First-principles data

[DFT (LDA)] Sb2Te3, sheet, +1% uniaxial strain in its plane, at right angles to a shortest lattice vector: E_strained − E_unstrained = 0.128 meV per atom, uniaxial stress (tension positive) = 0.120 N/m
[DFT-PBE] SnCuAu2 (P-6m2, no. 187): mean atomic volume = 21 A^3/atom
[GW (G0W0 from PBE)] HfSnS2Se2 (P3m1), +2% biaxial strain in the (0001) plane: calculated direct band gap = 1.437 eV
[DFT-PBE] Ru2SrBaO6 (Fm-3m, no. 225), under 7.5 GPa: mean atomic volume = 12 A^3/atom
[DFT (LDA)] tricopper arsenide (I-43d, no. 220), -2.25% uniaxial deformation along [001]: crystal density = 8.495 g/cm^3, mean nearest-neighbour distance = 2.372 Å, d_min(As–first shell) = 2.367 Å, d_max from As to its first coordination shell = 2.553 Å, mean lateral strain ε_lat = 0.873 %; vs measured: unstrained Cu3As (cubic, I-43d): density = 8 g/cm³
[vdW-DF-C09] Bi2FeAlO6 (Pmm2) (remark: not the ground state): calculated electronic band gap = 0.6 eV
[PET-OMat-S (machine-learned potential)] B3BiAsSb (P3m1, no. 156) (remark: without LO-TO splitting): ω_max(Γ) = 659 cm-1
[MACE-MPA-0 (machine-learned potential)] TaNb3N4 (Pmmm): enthalpy of formation = -0.9 eV/atom